r²SCAN+rVV10 run on α-cristobalite SiO2(101) with 4.9 single silanols per nm², band of the rock of CH3 bonded to Si (the 3rd highest in wavenumber of 3 such; one mode per cell) at the reacting site before the step O-SiMe3* + MgCp2 → O-Mg(C5H5)* + Si(C5H5)Me3 (earlier: SiMe3(NMe2) binds at O-H and loses NMe2 as HNMe2), 1.6 nm² cell (remark: such values missed their lab check in r2SCAN+rVV10; less sure, as it couples to atoms that were held) finished: harmonic wavenumber = 665 cm-1, harmonic wavenumber with D in place of H = 501 cm-1